amorphous SiO2 with an OH coverage of 4.1 nm⁻², etch step (*O)3Si(OH) + HF(g) → (*O)2SiF(OH) + *OH (HF breaking the Si-O back bond), one Si at the site coordinated before the step to O at 1.60, 1.63, 1.64 and 1.64 Å, 1.45 nm² simulation cell / transition-state theory on HSE06-D3(BJ)//r2SCAN+rVV10 (remark: r2SCAN+rVV10 missed its lab check on barriers; a higher saddle may lie on the way; one patch of a glass that a learned potential made; one site of one small amorphous model; the surface is metastable, as it has a lower form) / log10 of the rate of crossing the barrier in s⁻¹ (from the gas at 1 Torr, per free site, 25 °C) -11.5 / log10 of the rate of crossing the barrier in s⁻¹ (from the gas at 1 Torr, per free site, 250 °C) -5.6 / log10 of the rate of crossing the barrier in s⁻¹ (from the gas at 1 Torr, per free site, 600 °C) -2.4 / log10 of the rate constant of crossing the barrier in s⁻¹ (from the adsorbed state, 25 °C) -10.2 / log10 of the rate constant of crossing the barrier in s⁻¹ (from the adsorbed state, 250 °C) -0.6 / log10 of the rate constant of crossing the barrier in s⁻¹ (from the adsorbed state, 600 °C) 4.6